Computed values

formula, symmetry, case, method, remark, result
rhombohedral Hg7S4Te3, #160, -, DFT-PBEsol, -, calculated band gap 0.0 eV
rhombohedral NaO6Pb2Sc, #146, -, DFT (LDA), -, formation energy -1.9 eV/atom
tetragonal Al2As3B, #119, +1.5% (001) biaxial strain, hybrid DFT (HSE06), -, calculated smallest direct gap 1.556 eV
rhombohedral Ga5N2P2Sb, #160, -, DFT (r2SCAN), without LO-TO splitting, highest zone-center phonon frequency 635 cm-1
cubic F6NaRb2Zn, #225, -, DFT (r2SCAN), -, volume 15 Å³/atom
cubic Fe4NbPd, #216, -, vdW-DF-cx, doubtful: it includes the strain energy of another functional's geometry, formation energy -0.1 eV/atom
monoclinic AgBaBr3, #12, -, DFT-PBEsol, -, mean electron effective mass 0.31 m_e
ScSbSe3, P21/m, -2% uniaxial strain along [100], r2SCAN+D3(BJ), -, lowest optical phonon at the zone centre (negative if imaginary) 52.03 cm⁻¹
VGe, P213, -, hybrid DFT (HSE06), -, volume 14 Å³/atom
L12 Pd3Pt, -, -, DFT-PBEsol, -, volume 15 Å³/atom
WC-type ruthenium monoboride, -, -, PET-OMAD-S (machine-learned potential), -, volume 10 Å³/atom
monoclinic AgAuBa2Sb2, #7, -0.5% uniaxial deformation along [100], DFT (r2SCAN), -, lowest optical phonon at the zone centre (negative if imaginary) 44.05 cm⁻¹
Ti2WPd3Ge3, Amm2, -, hybrid DFT (HSE06), -, volume 15 Å³/atom
SnSi4, Imm2, -, DFT-PBEsol, -, lowest optical phonon at the zone centre (negative if imaginary) 62.49 cm⁻¹; mean lattice thermal conductivity at 300 K 32.59 W/(m K); mean lattice thermal conductivity at 300 K with a single isotope of each element 34.89 W/(m K)
trigonal C3HfNbTa, #164, -, DFT-PBEsol, -, formation energy -0.8 eV/atom
monoclinic Br6KV, #12, -, DFT (r2SCAN), -, lowest optical phonon at the zone centre (negative if imaginary) 24.96 cm⁻¹
rhombohedral O6Ta3W, #146, -, DFT (r2SCAN), -, formation energy -2.1 eV/atom
rhombohedral As3In7P2Sb2, #160, -, PBEsol+D3(BJ), -, calculated band gap 0.0 eV
tetragonal AsCl5Fr2, #107, "(001)-plane biaxial strain: +1.5%, cell clamped out of plane", DFT-PBEsol, without LO-TO splitting, highest zone-center phonon frequency 358 cm-1
ErPtBi, F-43m, +2% biaxial strain in the (001) plane, DFT (r2SCAN), -, volume 25 Å³/atom
KNbO3, P4mm, -, SevenNet-l3i5 (machine-learned potential), -, lowest optical phonon at the zone centre (negative if imaginary) -122.0 cm⁻¹
rhombohedral C2F6O6SSeZn, #146, -, HSE06+D3(BJ), -, formation energy -1.4 eV/atom
rhombohedral C4Mo3Ti4V, #160, -, hybrid DFT (HSE06), -, formation energy -0.5 eV/atom
orthorhombic Ag5Pd, #65, +1.6% (100) biaxial strain, EAM (force field), -, "energy relative to the unstrained cell 2.074 meV/atom; mean in-plane stress, positive in tension 1.178 GPa"